DFT results

| compound | system | functional | remark | result |
|---|---|---|---|---|
| amorphous Si3N4 with 4.3 × 10¹⁴ F/cm² and 4.3 × 10¹⁴ NH/cm² | etch step (*N)3SiF + HF(g) + H2O(g) → (*N)2SiF2 + *NH + H2O(g) (HF breaking the Si-N back bond, with H2O as the proton's relay), at the Si that starts bonded to F at 1.58, N at 1.73, N at 1.77 and N at 1.80 Å, whose 1.77 Å bond breaks, 1.16 nm² cell | RPBE//r2SCAN+rVV10 | not checked against measurements; its edge-sharing tetrahedra may be unusually reactive; one patch of a glass that a learned potential made; one site of one small amorphous model; the surface is metastable, as it has a lower form | reaction energy (from the separated reactants to the separated products) -0.17 eV; reaction energy (from the separated reactants to the adsorbed products, before desorption) -0.30 eV |
| dissociation step cyclo[CH2CHCHCHCHCH]_ads → C6H6_ads + H_ads on the Mo(111) slab | - | optB88-vdW//rev-vdW-DF2 | not checked against measurements | reaction energy (each species adsorbed separately) -0.53 eV |
| elementary step Al(C2H5)3Br* → Al(C2H5)3* + Br* on the Al-terminated (110) surface of γ-TiAl | - | r2SCAN+rVV10//rev-vdW-DF2 | this method puts whole depositions too far uphill; the slab's lower magnetic state isn't used | reaction energy (each species adsorbed separately) -0.22 eV |
| bare Ru(0001) surface | reaction Ru(tmm)(CO)3 → Ru(tmm)(CO)3* (between the inhibitors; Ru(tmm)(CO)3 = tricarbonyl(trimethylenemethane)ruthenium) at a full inhibitor layer of ethanol (bound by EtOH → C2H5O* + ½ H2; 5.7 per nm²), less one molecule per cell,, 1.57 nm² cell | optB88-vdW//r2SCAN+rVV10 | not checked against measurements; the inhibitors move aside, over an unknown barrier | reaction energy (from the separated reactants to the adsorbed products) -1.34 eV |
| *H2O + *Br → *HBr + *OH on MoSi2(10-11) (hexagonal, Si-terminated) | - | RPBE//rev-vdW-DF2 | not checked against measurements; the surface itself rearranges | reaction energy (each species adsorbed separately) 0.31 eV |
| reaction 2 NH2* → NH3* + NH* on N/Ti-terminated TiN(100) | - | rev-vdW-DF2 | not checked against measurements | reaction energy (each species adsorbed separately) 0.42 eV |
| a-HfO2 (6.7 OH/nm²) | reaction O-H* + Hf(MeCp)2Me(OMe) → O-Hf(MeCp)2Me* + MeOH (Hf(MeCp)2Me(OMe) = methoxo(methyl)bis(methylcyclopentadienyl)hafnium) at a full inhibitor layer of acetic acid (bound by AcOH + OH* → C2H3O2* + H2O; 6.7 per nm²), less one molecule per cell,, 1.19 nm² cell | rev-vdW-DF2//r2SCAN+rVV10 | not checked against measurements; a surface atom is drawn up, over an unknown barrier; one patch of a glass that a learned potential made; other bonds change too | reaction energy (from the separated reactants to the separated products) 0.37 eV |
| bare W(110) | reaction CH3O3S* → CH3O2S* + O* at a full inhibitor layer of methanesulfonic acid (bound by MeSO3H → CH3SO3* + ½ H2; 6.1 per nm²), 1.48 nm² cell | optB88-vdW//r2SCAN+rVV10 | r2SCAN+rVV10 missed its lab check on layers' densities and losses; the products may lie far above their lowest places | reaction energy (to the adsorbed products) -0.98 eV |
| hydrogenated amorphous silicon carbonitride (SiCN:H) with 39% H (modelled as Si36N22C28H54) | reaction Si-C + HF → Si-F + H-C of one molecule with one Si-C bond, lowest found in a search over such bonds | r2SCAN on r2SCAN+rVV10 geometries | the same calculation in r2SCAN+rVV10 missed its lab check on reaction energies; the glass is a bond-switching model | reaction energy (from the free gas and the empty glass, negative if favourable) -2.54 eV |
| SiF2* → SiF* + F* on Ru/Si-terminated RuSi(110) with the CsCl structure | - | optB88-vdW//rev-vdW-DF2 | not checked against measurements | reaction energy (each species adsorbed separately) 0.72 eV |
| reaction RhCp(CO)2* + O* → RhCp(CO)* + CO2* on Rh(211) | - | RPBE//rev-vdW-DF2 | this method puts whole depositions too far uphill; a bond is so stretched that an adsorbate may be little more than its pieces | reaction energy (each species adsorbed separately) 0.66 eV |
| cleavage of adsorbed SiBr3Cl into adsorbed SiBr3 and one Cl adatom on the Si-terminated (021) face of TiSi2 in the C49 structure (lattice constants ordered a < c < b) | - | rev-vdW-DF2 | not checked against measurements | reaction energy (each species adsorbed separately) -1.27 eV |
| otherwise clean Si(001)-2×1, with its top layer of Ge | reaction SiH2Cl* → SiHCl* + H* (decomposition of an adsorbed fragment; the group's H moves to a surface Ge atom that is three or more bonds from its site, and its Si atom bonds to a surface Ge atom that is three or more bonds from its site) at the two atoms of one dimer (Ge-SiH2Cl and Ge-Cl), 2.36 nm² cell | rev-vdW-DF2//r2SCAN+rVV10 | not checked against measurements; a state with two lone dangling bonds may have a lower, spin-polarized form; other bonds change too | reaction energy 1.48 eV |
| hydroxylated ZrO2(-111) in the monoclinic phase, with 4.5 bridging OH/nm² | reaction O-H* + RuO4 → O-RuO3(OH)*, 1.33 nm² cell | rev-vdW-DF2//r2SCAN+rVV10 | not checked against measurements; other bonds change too | reaction energy (from the separated reactants to the adsorbed products) -0.91 eV |
| a-SiO2 (4.1 OH/nm²) | reaction Ru(PhEt)(Et-chd) → Ru(PhEt)* + Et-chd (Ru(PhEt)(Et-chd) = (1-ethyl-1,4-cyclohexadiene)(ethylbenzene)ruthenium) at a full inhibitor layer of trimethoxy(propyl)silane (bound by Si(nPr)(OMe)3 + H* → SiC5H13O2* + CH4O; 2.8 per nm²), less one molecule per cell,, 1.45 nm² cell | HSE06-D3(BJ)//r2SCAN+rVV10 | not checked against measurements; one patch of a glass that a learned potential made; the slab has a lower form | reaction energy (from the separated reactants to the separated products) 2.51 eV |
| the reaction CCCC* → 2 C2* on Al/Co-terminated CoAl(110) | - | rev-vdW-DF2 | not checked against measurements; the program warned about an electronic state | reaction energy (each species adsorbed separately) 0.41 eV |
| *CHNH2 → *NH2 + *CH on the Si-terminated (112) facet of tetragonal-phase WSi2 | - | rev-vdW-DF2 | not checked against measurements; the surface itself rearranges | reaction energy (each species adsorbed separately) -1.41 eV |
| HI(a) + O(a) → OH(a) + I(a) on Co(0001) | - | RPBE//rev-vdW-DF2 | not checked against measurements | reaction energy (each species adsorbed separately) -1.75 eV |
| a-InGaZnO4 (6.9 OH/nm²) | reaction Ru(EtCp)2 → Ru(EtCp)* + EtCp* (Ru(EtCp)2 = bis(ethylcyclopentadienyl)ruthenium), 1.16 nm² cell | r2SCAN+rVV10 | not checked against measurements; one patch of a glass that a learned potential made; the slab has a lower form | reaction energy (from the separated reactants to the adsorbed products) 0.68 eV |
| SiHCl3(ads) → SiHCl2(ads) + Cl(ads) on Si-terminated Mo3Si(110) | - | RPBE//rev-vdW-DF2 | not checked against measurements | reaction energy (each species adsorbed separately) -0.76 eV |
| decomposition of adsorbed AlH(CH3)2Cl to adsorbed AlH(CH3)Cl and adsorbed CH3 on Al/Ir-terminated IrAl(110) | - | r2SCAN+rVV10//rev-vdW-DF2 | this method puts whole depositions too far uphill; a bond is so stretched that an adsorbate may be little more than its pieces | reaction energy (each species adsorbed separately) -0.29 eV |
| reaction Al(C2H5)(Cp)* → Al(Cp)* + C2H5* on Al/Ni-terminated NiAl(110) | - | optB88-vdW//rev-vdW-DF2 | this method puts whole depositions too far uphill | reaction energy (each species adsorbed separately) -0.02 eV |
| Al(CH3)2Cl2* → Al(CH3)2Cl* + Cl* on Al/Sc-terminated Al3Sc(111) | - | RPBE//rev-vdW-DF2 | this method puts whole depositions too far uphill | reaction energy (each species adsorbed separately) -0.26 eV |
| elementary step SiHCl2* → SiHCl* + Cl* on the Ni-terminated (100) surface of δ-Ni2Si (axes b < a < c) | - | optB88-vdW//rev-vdW-DF2 | not checked against measurements | reaction energy (each species adsorbed separately) -0.06 eV |
| the reaction CCHCHCHCCHO* → CCHCHCHC* + HCO* on Ir(211) | - | RPBE//rev-vdW-DF2 | not checked against measurements | reaction energy (each species adsorbed separately) -0.69 eV |
| glassy MgSiO3 | reaction Si-O + H2O → Si-OH + H-O of one molecule with one Si-O bond, lowest found in a search over such bonds | PBE0-D3(BJ) on r2SCAN+rVV10 geometries | the same calculation in r2SCAN+rVV10 missed its lab check on reaction energies; a learned potential made the glass; the search is unsure in glasses with a metal | reaction energy (from the free gas and the empty glass, negative if favourable) -0.93 eV |
| Si(100)-(2×1):OH,H (one pair per dimer, OH confined to one side of the dimer row) | reaction OH* + aniline → NHPh* + H2O, 1.18 nm² cell | ωB97M-V//r2SCAN+rVV10 | not checked against measurements | reaction energy (from the separated reactants to the adsorbed products) -0.36 eV; reaction energy (from the separated reactants to the separated products) 0.22 eV; desorption energy of the gaseous product 0.58 eV |
| a-Ta2O5 (4.7 OH/nm²) | reaction [C2H3O2]H* + Ru(EtCp)2 → [C2H3O2]Ru(EtCp)* + EtCpH (Ru(EtCp)2 = bis(ethylcyclopentadienyl)ruthenium) at a full inhibitor layer of acetic acid (bound by AcOH + OH* → C2H3O2* + H2O; 3.9 per nm²), less one molecule per cell,, 1.27 nm² cell | ωB97M-V//r2SCAN+rVV10 | not checked against measurements; its electronic state is in doubt; one patch of a glass that a learned potential made; the slab has a lower form | reaction energy (from the separated reactants to the separated products) 0.78 eV |
| the reaction Rh(C2H4)2(Cp)* → Rh(C2H4)(Cp)* + C2H4* on Si-terminated MnP-type RhSi(011) (axes b < a < c) | - | RPBE//rev-vdW-DF2 | this method puts whole depositions too far uphill | reaction energy (each species adsorbed separately) -1.43 eV |
| elementary step CH3CHCH2* + * → CH3CHCH* + H* on Cu(111) | - | rev-vdW-DF2 | not checked against measurements | reaction energy (each species adsorbed separately) 0.57 eV |